## Y3PdAg2 (space group P4/mmm), (110) surface, 5.0 Å film
vdW-DF3-opt2 results
DOS within ~0.2 eV of EF: 0.989 states/eV per atom